First-principles data

Formula & Symmetry & Case & Method & Remark & Result & measured \\
\hline
Sc4Sb3Te & Cmmm, no. 65 & - & r²SCAN & - & volume per atom 25.4 Å^3/atom & - \\
brookite (TiO2) & - & - & HSE & - & total (electronic + ionic) dielectric constant 60.7 & static permittivity = 78 (brookite, mean over directions) \\
ThZr2Fe9(0001) slab & R-3m, no. 166 & - & r²SCAN & - & γ_surf 2.05 J m-2 & - \\
SmTh3N4 & Pm-3m, no. 221 & point defect V_N^{×} & r²SCAN & 4f moments left out & total magnetic moment change ΔM upon vacancy formation 0.00 μB & - \\